DFT results

MnNbI6 (space group P-31m)
functional: rev-vdW-DF2
mass density: 5.392 g cm⁻³
average nearest-neighbour interatomic distance: 2.804 Å
lattice constant a: 7.076 Å
lattice parameter c: 6.458 Å
average of the 2 shortest interatomic distances from the I site: 2.815 Å